{"compound": "α-arsenic triselenide", "system": "substitutional C impurity at the As site (CAs), occupying 4e with 3 Se neighbours at an average 2.42 Å", "method": "r²SCAN+rVV10", "d_min(C–Se), q = +1 [Å]": 1.85, "carbon displacement from the lattice site in the +1 charge state [Å]": 0.93, "d_min(C–Se), q = 0 [Å]": 1.87, "carbon displacement from the lattice site in the 0 charge state [Å]": 1.02, "d_min(C–Se), q = -1 [Å]": 1.83, "carbon displacement from the lattice site in the -1 charge state [Å]": 1.06}